Task: estimate the HSE06 on r²SCAN geometries result for an O atom (bonded to 1 In and 2 Ga; 3.11 Å from the defect) (the higher in coupling of 2 such) at an O vacancy holding one H (charge -1; as H on metal; the missing O was bonded to 3 In and 1 Zn; nearest metals Zn at 1.6 Å, In at 1.9 Å, In at 2.4 Å, In at 2.4 Å and Ga at 3.5 Å) in InGaZnO4 with an amorphous structure (remark: such values missed their lab check; a learned potential made the glass; metals trap two of the electrons, and in HSE06 such forms are almost never as stable as charge +1).
Answer: ¹⁷O quadrupole coupling C_Q (eQV_zz/h) 5.47 MHz